Calculated properties

InGa5TeSe5 (space group Cm) / rev-vdW-DF2 / electron band mass: 0.08 m0
cubic YRuZn4 (space group F-43m, cubic), neutral Y_{Zn} defect, 24-atom cell / r2SCAN meta-GGA / density of states within about 0.4 eV of the Fermi energy: 0.353 states/eV per atom